Calculated properties

crystal	symmetry	system	method	result
Pa2Ti	P-3m1	-	optB86b-vdW	mass per unit volume 12.68 g/cc; density of states at the Fermi energy 1.592 per eV per atom
NaCaUCl6	P3	-	r²SCAN+rVV10	mass per unit volume 4.13 g/cc; cohesive energy 4.37 eV per atom
EuNiSn2	Cmcm	-	DFT (r2SCAN)	mass per unit volume 8.20 g/cc; signed distance to the hull of all other phases (positive above) 38 meV per atom; cohesive energy 3.86 eV per atom; density of states at the Fermi energy 0.48 per eV per atom
NH4BH4	F-43m	-	DFT-PBE	mass per unit volume 0.54 g/cc; signed distance to the hull of all other phases (positive above) 45 meV per atom; cohesive energy 3.17 eV per atom
Li2SCl6	P42/mnm	-	r²SCAN+rVV10	mass per unit volume 2.33 g/cc; signed distance to the hull of all other phases (positive above) 108 meV per atom; cohesive energy 2.61 eV per atom
LiV2O4	P21212	-	r²SCAN+U	mass per unit volume 4.43 g/cc; density of states at the Fermi energy 0.034 per eV per atom
LiGaB2O5	P-1	-	DFT (r2SCAN)	mass per unit volume 3.63 g/cc; signed distance to the hull of all other phases (positive above) 65 meV per atom; cohesive energy 5.84 eV per atom
Mn2Au5	C2/m	-	DFT (r2SCAN)	mass per unit volume 15.42 g/cc; signed distance to the hull of all other phases (positive above) 7 meV per atom; cohesive energy 3.62 eV per atom; density of states at the Fermi energy 0.25 per eV per atom
CaBe5N4	I-4	-	DFT (r2SCAN)	mass per unit volume 3.05 g/cc; signed distance to the hull of all other phases (positive above) 111 meV per atom; cohesive energy 5.16 eV per atom
MgHgSiS4	I-4	-	DFT (r2SCAN)	mass per unit volume 3.96 g/cc
Li3CoNiGa3	R3m	spin-paired calculation	DFT (r2SCAN)	mass per unit volume 5.84 g/cc; cohesive energy 3.09 eV per atom; density of states at the Fermi energy 0.44 per eV per atom
La2AlO3N	P4/nmm	-	DFT (r2SCAN)	mass per unit volume 6.28 g/cc; signed distance to the hull of all other phases (positive above) 139 meV per atom; cohesive energy 6.50 eV per atom